Calculated properties

formula; system; method; remark; result
clean RuAl(110) slab; "surface Ru atom (bonded to 6 Al and 4 Ru, and to 2 Cl of the adsorbate; 0.2 Å above the adsorbate-free surface's top heavy atom) beside reacted NbCl5 (split into Cl3Nb (on Al and Ru) and 2 × Cl (on Al and Ru)), adsorbed at a surface density of 1.00 × 10¹⁴ per cm²"; r²SCAN ΔSCF on r²SCAN+rVV10 geometries; "its lab check passed, but had no case like this; other products may be lower"; "Ru 3d5/2 relative binding energy (substrate line set to zero) 0.17 eV; initial-state contribution to the substrate-referenced ruthenium 3d5/2 binding-energy shift 0.36 eV; final-state relaxation term in BE(Ru 3d5/2) − BE(substrate Ru 3d5/2) -0.19 eV"
clean β-Si3N4(0001) surface; Ru atom (bonded to H and 9 C, and to Si of the surface) of intact adsorbed RuCp2, adsorbed at a surface density of 0.67 × 10¹⁴ per cm²; PBEsol ΔSCF on r²SCAN+rVV10 geometries; "not checked against measurements; the surface is metastable, as it has a lower form; partly dissociated, with a bond stretched by over 18%; less sure, as electrons probably drifted into a level that the hole pulls down; less sure for a transition metal in a compound"; core-level Ru 3d5/2 binding-energy shift (relative to Ru bonded to 10 C in gaseous RuCp2) 1.55 eV
Ir(111) surface with a 1/4 ML (2×2) oxygen overlayer in fcc hollow sites; "Ru atom (in C14H17Ru; bonded to 10 C) of the adsorbed product of the step Ru(EtCp)2 → C14H17Ru* + H* (Ru(EtCp)2 dissociates at a C-H bond of an ethyl's CH3), adsorbed at a surface density of 0.98 × 10¹⁴ per cm²"; PBEsol ΔSCF on r²SCAN+rVV10 geometries; "not checked against measurements; the product may have lower forms; less sure for a transition metal in a compound"; core-level Ru 3d5/2 binding-energy shift (relative to Ru bonded to 10 C in gaseous Ru(EtCp)2, after adding the adsorbate-free surface's work function) 0.14 eV
(101) surface of α-cristobalite SiO2 with a single-silanol density of 4.9 nm⁻²; "Ru atom (in a molecule with no bond to the surface; bonded to 10 C) of intact adsorbed (2,4-dimethylpentadienyl)(ethylcyclopentadienyl)ruthenium, adsorbed at a surface density of 0.61 × 10¹⁴ per cm²"; PBEsol ΔSCF on r²SCAN+rVV10 geometries; "not checked against measurements; less sure for a transition metal in a compound"; core-level Ru 3d5/2 binding-energy shift (relative to Ru bonded to 10 C in gaseous Ru(EtCp)(dmpd)) 0.34 eV
(2×2)-O/Ru(0001) (0.25 ML, hcp hollow); Ru atom (bonded to 7 C, and to 3 Ru of the surface) of intact adsorbed tricarbonyl(1,3-cyclohexadiene)ruthenium, adsorbed at a surface density of 0.99 × 10¹⁴ per cm²; r²SCAN ΔSCF on r²SCAN+rVV10 geometries; "not checked against measurements; less sure for a transition metal in a compound"; "core-level Ru 3d5/2 binding-energy shift (relative to Ru bonded to 7 C in gaseous Ru(chd)(CO)3, after adding the adsorbate-free surface's work function) -1.50 eV; initial-state part of the Ru 3d5/2 shift (relative to Ru bonded to 7 C in gaseous Ru(chd)(CO)3, after adding the adsorbate-free surface's work function) 0.91 eV; final-state (screening) part of the Ru 3d5/2 shift (relative to Ru bonded to 7 C in gaseous Ru(chd)(CO)3, after adding the adsorbate-free surface's work function) -2.41 eV"
bare α-Al2O3(0001); Ru atom (bonded to 10 C, and to Al of the surface) of intact adsorbed Ru(EtCp)2, coverage 0.73 per nm²; PBEsol ΔSCF on r²SCAN+rVV10 geometries; "not checked against measurements; less sure for a transition metal in a compound"; core-level Ru 3d5/2 binding-energy shift (relative to Ru bonded to 10 C in gaseous Ru(EtCp)2) 0.63 eV
bare a-InGaZnO4 surface; Ru atom (bonded to 10 C, and to Zn of the surface) of intact adsorbed Ru(EtCp)2, adsorbed at a surface density of 0.86 × 10¹⁴ per cm²; HSE06 ΔSCF on r²SCAN+rVV10 geometries; "not checked against measurements; one small patch, and a learned potential made the glass; a bond of the surface opens; less sure for a transition metal in a compound"; core-level Ru 3d5/2 binding-energy shift (relative to Ru bonded to 10 C in gaseous Ru(EtCp)2) 1.75 eV
OH-terminated m-HfO2(-111) (terminal OH: 2.3 nm⁻², bridging OH: 2.3 nm⁻²); Ru atom (bonded to 10 C) of intact adsorbed RuCp2, adsorbed at a surface density of 0.76 × 10¹⁴ per cm²; HSE06 ΔSCF on r²SCAN+rVV10 geometries; "not checked against measurements; less sure for a transition metal in a compound"; core-level Ru 3d5/2 binding-energy shift (relative to Ru bonded to 10 C in gaseous RuCp2) -0.28 eV
bare Mo(110); Ru atom (bonded to 6 C, and to 4 Mo of the surface) of intact adsorbed Ru(EtCp)2, coverage 0.89 per nm²; RPBE ΔSCF on r²SCAN+rVV10 geometries; "not checked against measurements; partly dissociated, with a bond stretched by over 18%; less sure for a transition metal in a compound"; core-level Ru 3d5/2 binding-energy shift (relative to Ru bonded to 10 C in gaseous Ru(EtCp)2, after adding the adsorbate-free surface's work function) -1.26 eV
pristine C54 TiSi2(001); "Ru atom (in O4Ru; bonded to 4 O, and to Si and 2 Ti of the surface) of reacted RuO4 (split into O3Ru (on Si and Ti) and O (on Si and Ti)), adsorbed at a surface density of 0.64 × 10¹⁴ per cm²"; r²SCAN ΔSCF on r²SCAN+rVV10 geometries; "not checked against measurements; the thin slab distorts; the surface is metastable, as it has a lower form; other products may be lower; less sure for a transition metal in a compound"; "shift in Ru 3d5/2 core ionisation energy (binding energy plus adsorbate-free surface work function) relative to ruthenium attached to 4 O in RuO4 gas -12.18 eV; Ru 3d5/2 BE shift due to initial-state effects, relative to Ru with bonds to 4 O in RuO4 vapor, with the adsorbate-free surface's WF added -7.97 eV; screening contribution to the Ru 3d5/2 binding energy shift with respect to Ru bound to 4 O in gaseous RuO4, with the work function of the adsorbate-free surface added -4.21 eV"
Si(100)-(2×1), with one H on each dimer atom; "Ru atom (in C7H10Ru; bonded to H and 5 C, and to 2 Si of the surface) of the adsorbed product of the step Si-H* + Ru(EtCp)(dmpd) → Si-Ru(EtCp)* + Hdmpd (dmpd = 2,4-dimethylpentadienyl), coverage 0.85 per nm²"; HSE06 ΔSCF on r²SCAN+rVV10 geometries; "not checked against measurements; the product may have lower forms; less sure, as electrons probably drifted into a level that the hole pulls down; less sure for a transition metal in a compound"; core-level Ru 3d5/2 binding-energy shift (relative to Ru bonded to 10 C in gaseous Ru(EtCp)(dmpd)) -0.95 eV
clean W(110); "Ru atom (in C8H10O2Ru; bonded to 6 C, and to 2 W of the surface) of reacted tricarbonyl(2,3-dimethylbutadiene)ruthenium (split into C8H10O2Ru (on W) and CO (on W)), adsorbed at a surface density of 0.88 × 10¹⁴ per cm²"; r²SCAN ΔSCF on r²SCAN+rVV10 geometries; "not checked against measurements; other products may be lower; less sure for a transition metal in a compound"; "core-level Ru 3d5/2 binding-energy shift (relative to Ru bonded to 7 C in gaseous Ru(dmbd)(CO)3, after adding the adsorbate-free surface's work function) -2.09 eV; initial-state part of the Ru 3d5/2 shift (relative to Ru bonded to 7 C in gaseous Ru(dmbd)(CO)3, after adding the adsorbate-free surface's work function) 0.48 eV; final-state (screening) part of the Ru 3d5/2 shift (relative to Ru bonded to 7 C in gaseous Ru(dmbd)(CO)3, after adding the adsorbate-free surface's work function) -2.57 eV"